First-principles data

Calculations on the point defect Va(Ba) (q = 0) in BaAuSi [P63/mmc] (Ba-rich limit) with DFT (r2SCAN) yield an energy of formation of 3.78 eV.

With r²SCANh, we obtain for the point defect Va(O) (q = 0) in Mn2Sc3AlO8 [P4332] (O-rich limit) an energy of formation of 6.65 eV.

With r²SCAN+rVV10, we obtain for the point defect Va(S) (q = 0) in RuIrSbTeS2 [P21] (S-rich limit) an energy of formation of 3.62 eV.

Calculations on the point defect Va(Pd) (q = 0) in TaPd2 [Immm] (Pd-rich limit) with DFT (LDA) yield an energy of formation of 2.67 eV.

With DFT (r2SCAN), we obtain for the point defect Va(O) (q = 0) in Ba4Nb14O23 [Cmmm] (O-rich limit) an energy of formation of 6.07 eV.

Calculations on the point defect Va(Te) (q = 0) in Sc4GaTe3 [P2/c] (Te-rich limit) with DFT (r2SCAN) yield an energy of formation of 3.92 eV.

With DFT (r2SCAN), we obtain for the point defect Va(N) (q = 0) in Li12Mg3Hf2Zr7N18 [C2/m] (N-rich limit) an energy of formation of 4.18 eV.

Calculations on the point defect Va(N) (q = 0) in Hf32O15N32 [P1] (N-rich limit) with DFT (r2SCAN) yield an energy of formation of 4.14 eV.

With DFT (r2SCAN), we obtain for the point defect Va(Sr) (q = 0) in Sr2ThSi4O12 [P4/nbm] (Sr-rich limit) an energy of formation of 10.59 eV.

Calculations on the point defect Va(O) (q = 0) in ordered CaHf0.5Ti0.5O3 [R3] (O-rich limit) with r²SCAN+U yield an energy of formation of 6.66 eV.

Calculations on the point defect Va(O) (q = 0) in KSr5Mn6O18 [P63/mcm] (O-rich limit) with r²SCAN+U yield an energy of formation of 0.28 eV.

With r²SCAN+rVV10, we obtain for the point defect Va(Ag) (q = 0) in Cs10Ag5MnTa4Te20 [C2/c] (Ag-rich limit) an energy of formation of 1.17 eV.

Calculations on the point defect Va(Gd) (q = 0) in Gd4Y12O23 [P1] (Gd-rich limit) with DFT (r2SCAN) yield an energy of formation of 4.21 eV.

Calculations on the point defect Va(O) (q = 0) in CaPb3Ru4O14 [R-3m] (O-rich limit) with DFT (r2SCAN) yield an energy of formation of -0.02 eV.

Calculations on the point defect Va(O) (q = 0) in LiBe2BO4 [Pnma] (O-rich limit) with DFT (r2SCAN) yield an energy of formation of 7.48 eV.

With DFT (r2SCAN), we obtain for the point defect Va(O) (q = 0) in PbCdTeO6 [C2] (O-rich limit) an energy of formation of 1.03 eV.

With DFT (r2SCAN), we obtain for the point defect Va(N) (q = 0) in FeHfN2 [P3m1] (N-rich limit) an energy of formation of 2.37 eV.

Calculations on the point defect Va(Ni) (q = 0) in Nd2NiO4 [P42/ncm] (Ni-rich limit) with r²SCAN+U yield an energy of formation of 2.67 eV.

With DFT (r2SCAN), we obtain for the point defect Va(S) (q = 0) in Pd3S [Cmcm] (S-rich limit) an energy of formation of 3.12 eV.

Calculations on the point defect Va(In) (q = 0) in Sc2InS [R-3m] (In-rich limit) with DFT (r2SCAN) yield an energy of formation of 2.32 eV.

Calculations on the point defect Va(Ni) (q = 0) in Ni3Pt7 [C2/m] (Ni-rich limit) with DFT (r2SCAN) yield an energy of formation of 1.00 eV.

Calculations on a neutral Ag vacancy in Cs2AgTaTeS3 [Cc] (Ag-rich) with r²SCAN+rVV10 yield an energy of formation of 1.34 eV.

Calculations on the point defect Va(N) (q = 0) in LuHfN2 [Fd-3m] (N-rich limit) with DFT (r2SCAN) yield an energy of formation of 4.42 eV.

With r²SCAN+U, we obtain for a neutral O vacancy in Ti22Ta2O49 [Pmm2] (O-rich) an energy of formation of 1.05 eV.

Calculations on the point defect Va(Zn) (q = 0) in K4ZnSe3 [P21/m] (Zn-rich limit) with r²SCAN+rVV10 yield an energy of formation of 2.55 eV.

With DFT-PBEsol, we obtain for the point defect Va(La) (q = 0) in La2AuSb4 [P-4m2] (La-rich limit) an energy of formation of 4.93 eV.

With r²SCAN+D4, we obtain for the point defect Va(N) (q = 0) in Li2TiN2 [P-3m1] (N-rich limit) an energy of formation of 3.32 eV.

With DFT (r2SCAN), we obtain for a neutral Ni vacancy in Ti6Ni17Ge7 [I4mm] (Ni-rich) an energy of formation of 0.32 eV.

Calculations on a neutral Fe vacancy in Fe35Ga2Al7Si26 [R-3] (Fe-rich) with DFT (r2SCAN) yield an energy of formation of 0.34 eV.

Calculations on the point defect Va(O) (q = 0) in PbB2O4 [P2/c] (O-rich limit) with DFT (r2SCAN) yield an energy of formation of 5.47 eV.

Calculations on the point defect Va(N) (q = 0) in MgSiN [P-3m1] (N-rich limit) with DFT (r2SCAN) yield an energy of formation of 2.71 eV.

Calculations on the point defect Va(N) (q = 0) in Li6Gd2UN6 [P-31m] (N-rich limit) with DFT (r2SCAN) yield an energy of formation of 3.36 eV.